Calculations on a vacancy of B in h-BN in P63/mmc (at the measured lattice, charge -1, spin 1, about D3h symmetry, nucleus: B with 3 N at 1.44 to 1.45 Å, 3.77 Å from the atom with the most spin, mean of 6 alike) with DFT-HSE06 (remark: in a test radical the isotropic part was over 25% off the all-electron value) yield a principal ¹¹B hyperfine value (smallest in size) of 1.85 MHz, a principal ¹¹B hyperfine value (middle in size) of 2.06 MHz, a principal ¹¹B hyperfine value (largest in size) of 3.31 MHz and a core-polarization part of the isotropic ¹¹B hyperfine coupling of -0.14 MHz.
Calculations on a boron-vacancy complex in diamond cubic elemental silicon (charge 0, spin 1/2, about Cs symmetry, nucleus: B with 3 Si at 2.03 to 2.04 Å, part of the defect, 4.37 Å from the atom with the most spin) with DFT-HSE06 (remark: in a test radical the isotropic part was over 25% off the all-electron value) yield a principal ¹¹B hyperfine value (smallest in size) of 0.10 MHz, a principal ¹¹B hyperfine value (middle in size) of 0.26 MHz, a principal ¹¹B hyperfine value (largest in size) of 1.89 MHz and a core-polarization part of the isotropic ¹¹B hyperfine coupling of -0.36 MHz.